Compound, Space group, Case, Functional, Remark, Result
amorphous TiO2 with 4.1 OH per 100 Å² of surface, -, "reaction O-H* + MoCp2H2 → O-MoH(C5H5)2* + H2 (MoCp2H2 = bis(cyclopentadienyl)dihydridomolybdenum), 1.46 nm² cell", optB88-vdW//r2SCAN+rVV10, not checked against measurements; one patch of a glass that a learned potential made, E(adsorbed products) − E(separated reactants) -0.83 eV; ΔE_rxn (separated reactants → separated products) -0.75 eV; desorption energy of the gaseous by-product 0.08 eV
alpha-quartz SiO2, P3221, "Pt on Si's site, net spin 1 μB at charge -3 and 0 μB at charge -4", HISS, one charge is never the lowest (negative U); an unsure charge correction; one vibration describes it poorly; such values missed their lab check, "Huang–Rhys S of the final charge state -3 after a vertical transition at the geometry of charge state -4 43; ħω_eff, charge state q = -3, along the -3/-4 configuration coordinate 30 meV; Huang–Rhys S of the final charge state -4 after a vertical transition at the geometry of charge state -3 59; ħω_eff, charge state q = -4, along the -3/-4 configuration coordinate 19 meV; photoluminescence linewidth at 0 K for recombination of a valence-band hole with the defect in charge state -4 0.57 eV"
Mo_Zr defect 1.1 Å beneath the Si-terminated (021) surface of ZrSi2, -, axes c < a < b, r2SCAN+rVV10 on rescaled rev-vdW-DF2 geometries, the same calculation in rev-vdW-DF2 missed its lab check on pure metals, formation energy of substitutional Mo on the Zr site (referenced to the elemental solids) 1.38 eV; energy of the impurity at this site relative to the same kind of site 4.6 Å deep (negative means more stable here) -0.62 eV
bare Mo(110), -, "N atom (bonded to N and O, and to 2 Mo of the surface) of intact adsorbed N2O, coverage 0.89 per nm²", RPBE ΔSCF on r2SCAN+rVV10 geometries, "at best metastable, as a reacted form is lower", BE(N 1s) relative to the Fermi edge with single-line experimental calibration 399.86 eV
"GaN (wurtzite), Lu content 8.33% of cation sites", -, "(0001) film at -1% biaxial strain, one quasi-random Ga44Lu4N48 cell", PBEsol, not checked against measurements, "longitudinal bulk acoustic wave velocity along the c axis, open circuit 7.26 km/s"
bare (111) face of copper, -, "reaction Si(nPr)Cl3 → Si(nPr)Cl2* + Cl* (Si(nPr)Cl3 = trichloro(propyl)silane), 0.88 nm² cell", rev-vdW-DF2//r2SCAN+rVV10, r2SCAN+rVV10 missed its lab check on barriers, Ea from the adsorbed state 0.90 eV; apparent activation energy relative to the separated reactants 0.33 eV
monoclinic (P21/c) HfO2, -, "clamped to the polar phase's (101) plane at 0% biaxial strain, in its own lowest orientation", PBEsol, not checked against measurements; the monoclinic phase is strongly distorted, energy relative to the polar orthorhombic Pca2_1 film 64.8 meV per formula unit
adsorbed NbCl5 on a bare α-Al2O3 (0001) surface, -, "coverage 0.73 per nm², intact", r2SCAN+rVV10, "at best metastable, as a reacted form is lower in r2SCAN+rVV10", net Bader charge of the adsorbate -0.50 e; adsorption-induced vacuum level shift 0.82 eV
reaction Al(CH3CH(CH2)CH3)3(g) + Ti(N(CH3)2)3Cp(g) → TiAl(s) + 5 CH3C(CH2)CH3(g) + 3 HCN(g) + 7/2 H2(g), -, -, RPBE//rev-vdW-DF2, "this method missed its lab check, putting depositions too far uphill", "reaction energy (electronic) 5.70 eV; Gibbs reaction energy at 200 °C, all gases at 1 bar each -2.27 eV; Gibbs reaction energy at 300 °C, all gases at 1 bar each -3.69 eV; Gibbs reaction energy at 400 °C, all gases at 1 bar each -5.11 eV"
wurtzite ZnO:Ga with 4.17% cation-site substitution and 2.08% of cation sites vacant for charge compensation, -, "stress-free, one quasi-random Zn45Ga2O48 cell", HSE06, not checked against measurements, basal-plane static dielectric constant at fixed strain 8.14; clamped static relative permittivity along the c axis 10.02
interstitial Tl solute atom in hydrogenated amorphous silicon carbonitride SiCN:H (39% H), -, "charge +3, Fermi level at mid-gap, mean over cells' lowest sites", DD-PBE0 on r2SCAN geometries, not checked against measurements; the glass is a bond-switching model; this method may prefer other sites, solution energy relative to an isolated Tl atom 3.64 eV
aqueous cleavage of the Ga-O bond of [Ga(OH)3-OSi(OH)3]⁻ (a cluster model of a silicate of Ga) by water, -, "3 further explicit waters, in pure water, hydrolysis", LC-ωPBE-D3(BJ)/SMD//B3LYP-D4, "this method missed its lab check; the change with temperature is unreliable; the metal has fewer neighbors than in many solids, so may react far more easily than its film; the metal may hold too few waters; ωB97M-V's barriers on metals are below measured ones; forms with a further bridge, which can be much lower, were left out", log10 of the Eyring rate constant per bond (s⁻¹) in pure water at 80 °C 0.4; log10 of the Eyring rate constant per bond (s⁻¹) in pure water at 160 °C 0.8
HF-assisted hydrolysis of the Si-F bond of SiH2(SiH3)-F (cluster model of halogen-etched Si) in water, -, "3 further explicit waters, etchant at 1 mol/L, associative path", ωB97M-V/C-PCM//B3LYP-D4, this method missed its lab check; the change with temperature is unreliable, log10 of the Eyring rate constant per bond (s⁻¹) at 80 °C and 1 M etchant 1.5
the gas-phase dissociation nPrCHO → CH3CH2CH2CO + H, -, parent molecule: butanal, CCSD(T)//ωB97X-D3(BJ), not checked against measurements, ΔE_diss(0 K) 3.77 eV
amorphous InGaZnO4 cooled from the melt at 270 K/ps, -, "O atom (of a hydroxyl; neighbours In at 2.22 Å (which has 6 O), In at 2.24 Å (3 O), Zn at 2.24 Å (5 O); H at 0.967 Å; 0.97 Å from the defect) at interstitial H (charge -1; as a hydroxyl; nearest metals Zn at 2.5 Å, In at 2.5 Å, In at 2.7 Å, Zn at 2.7 Å and Zn at 2.8 Å)", HSE06 ΔSCF on r2SCAN geometries, "a learned potential made the glass; the structure isn't a minimum in HSE06; it may ionize in a larger cell; metals trap two of the electrons, and in HSE06 such forms are almost never as stable as charge +1; includes a lasting rearrangement of the glass; without the cell's charged background, about 0.2 eV higher per unit of positive charge", O 1s BE shift vs. mean O BE of the defect-free film 1.03 eV
RuO(CH2CHCHCH2)* → RuO* + CH2CHCHCH2* on Ru(0001), -, -, RPBE//rev-vdW-DF2, this method puts whole depositions too far uphill, reaction energy for separately adsorbed reactants and products -0.06 eV